[r2SCAN's bands fitted to HSE06's (with spin-orbit coupling)] Ba3TaAs3O in Pnma, no. 62: E_CBM − E_VBM of the bands used (HSE06+SOC) = 1.61 eV
[r2SCAN meta-GGA] LiMgPdSn-type TiFeCoAl: elastic shear modulus = 149 GPa, Young's modulus (Y) = 361 GPa
[HSEsol] MgAl2SnAs4 in I-42m, no. 121: ΔEf = -0.48 eV per atom
[AMSET without the carriers' screening of phonons (r2SCAN's bands fitted to HSE06's, with spin-orbit coupling)] ScInSe2 in R-3m, no. 166: AMSET-calculated electron mobility μe at 600 K = 9 cm² V⁻¹ s⁻¹, peak n-type thermoelectric power factor S²σ at 600 K from AMSET = 13.7 μW/(cm K²), AMSET-predicted Seebeck coefficient α at 600 K for 10¹⁹ cm⁻³ electron doping = -433 uV/K, ZT at optimal n-type doping (T = 600 K, assumed κL) = 0.52, AMSET electron mobility along the second-best axis at 600 K = 9 cm² V⁻¹ s⁻¹, Fröhlich scattering rate for electrons in the pristine material at 600 K = 255.9 per ps